Simulation summary

Compound	Symmetry	Case	Functional	Remark	Result
Mn₂AsTe	P6̄m2	-	r2SCAN	-	formation energy per atom -0.4 eV/atom
LiFeGeO4	C2221	-	r2SCAN+U	-	site magnetic moment (max.) 3.83 Bohr magnetons; magnetisation μ_0M 0.00 T; E(lowest non-FM order) − E(FM) -5 meV per magnetic atom
MnScO₃	R3m	-	HSE06	-	computed band gap E_g 2.6 eV
CoMnAlO4	Imma	-	r2SCAN+U	-	computed band gap E_g 0.9 eV
BaLa₂Ga₂As₄	Pc	-	r2SCAN	-	computed minimum direct band gap 0.71 eV
KLiHgGe	P2₁/m	(001)-oriented surface	r2SCAN	-	ionization potential 3.0 eV
CoPd2CuGe2	Pmn21	-	r2SCAN	-	mass density 9.74 g/cm3; energy above the convex hull of competing phases 82 meV atom⁻¹; cohesive energy 4.31 eV/atom; electronic density of states at the Fermi level N(E_F) 0.24 per eV per atom
VCrAl₄	C2	-	r2SCAN	-	volume per atom 15 Å^3/atom
TaVFe₄	F4̄3m	-	r2SCAN	-	K_0 154 GPa
ZnAlPO	P4/nmm	-	r2SCAN+rVV10	-	mass density 3.83 g/cm3; energy above the convex hull of competing phases 239 meV atom⁻¹; cohesive energy 4.35 eV/atom
Mg₅B₄	P6̄m2	-	r2SCAN	-	mass density 2.22 g/cm3; energy above the convex hull of competing phases 6 meV atom⁻¹; cohesive energy 3.82 eV/atom; electronic density of states at the Fermi level N(E_F) 0.26 per eV per atom
YGe3N5	P21/c	-	r2SCAN	-	mass density 5.42 g/cm3; energy above the convex hull of competing phases -17 meV atom⁻¹; cohesive energy 4.99 eV/atom
InVTe₃	R3̄m	-	r2SCAN+rVV10	-	net magnetic moment μ 0.0 μB/atom
La₂Ge₂VN₅	P2₁	-	r2SCAN	-	net magnetic moment μ 0.0 μB/atom
Ba₂ZnMoO₆	Fm3̄m	-	r2SCAN	-	K_0 141 GPa
AlHf₂O₃	P6₃/mmc	-	r2SCAN	-	formation energy per atom -2.7 eV/atom
Ta₈MnB₁₈	R3̄m	-	r2SCAN	-	net magnetic moment μ 0.0 μB/atom
SrCuRuO₅	C2/c	-	r2SCAN	-	mass density 5.33 g/cm3; energy above the convex hull of competing phases 163 meV atom⁻¹; cohesive energy 4.69 eV/atom
CsSmSe₂	R3̄m	-	r2SCAN+rVV10	-	K_0 39 GPa
Y₅N₄	I4/mmm	-	r2SCAN	-	formation energy per atom -1.7 eV/atom
ordered Hg₀.₂Zn₀.₈Se	P2₁	(102̄)-oriented surface	r2SCAN+rVV10	-	γ_surf 0.5 J/m2
BaVSe₄	P31c	-	r2SCAN	the magnetic order is undecided	net magnetic moment μ 0.1 μB/atom
Cu3Co4O7	P-3m1	-	r2SCAN+U	-	formation energy per atom -1.0 eV/atom
CoFeIn2AlO7	P63mc	-	r2SCAN+U	-	mass density 5.82 g/cm3; energy above the convex hull of competing phases 39 meV atom⁻¹
HfMoO₄	C2/m	-	r2SCAN+U	-	volume per atom 12 Å^3/atom
Rh₂SbTe₆	C2/m	no spin	r2SCAN+rVV10	-	formation energy per atom -0.3 eV/atom
Fe2Mo2O9	Cmc21	-	r2SCAN+U, by a search for non-collinear orders	-	total magnetization from a noncollinear calculation 0.00 μB per formula unit
CaAgCuCl₄	P2₁/c	-	r2SCAN	-	energy above the convex hull of competing phases 20 meV atom⁻¹; cohesive energy 3.52 eV/atom
HfSi3	I4/mmm	-	r2SCAN	-	mass density 7.05 g/cm3; energy above the convex hull of competing phases 389 meV atom⁻¹; cohesive energy 5.13 eV/atom; electronic density of states at the Fermi level N(E_F) 0.43 per eV per atom
Y₂Cr₃S₁₂	P1̄	-	r2SCAN	-	site magnetic moment (max.) 2.75 Bohr magnetons; magnetisation μ_0M 0.00 T; E(lowest non-FM order) − E(FM) -15 meV per magnetic atom
MnTiO₄	I4₁md	-	SCAN	-	mass density 4.74 g/cm3
MoMn₂B₄	Immm	j: 0.53, double counting: fixed, kelvin: 600	PBEsol+DMFT at 600 K with J = 0.53 eV and a fixed double counting	-	percentage of magnetic-ion-derived states at the poorer edge of the DMFT gap E_g, reported as 0 if E_g is zero or set by a wide band 0.00 %